First-principles data

[PET-OMat-S (machine-learned potential)] Mg2C3 (Pnnm): volume = 12.9 Å³ per atom